| Formula | System | Method | Remark | Average M–F_2c bond length on the positive polar face [Å] | Mean Bader charge of 2-coordinate fluorine at the positively polarised face [e] | Average M–O_2c bond length on the positive polar face [Å] | Mean Bader charge of 2-coordinate oxygen at the positively polarised face [e] | Average M–O_3c bond length on the positive polar face [Å] | Mean Bader charge of 3-coordinate oxygen at the positively polarised face [e] |
|---|---|---|---|---|---|---|---|---|---|
| polar o-phase (Pca21) Hf0.5Zr0.5O2 (100) film with 6 layers of metal ions and vacuum on both sides | c as the polar axis, Hf and Zr alternating plane by plane, 1 O removed from each face of the 26 Å² slab cell with 2 F added for each one | r2SCAN+rVV10 | not checked against measurements | 2.12 | -0.76 | 1.95 | -1.17 | 2.13 | -1.34 |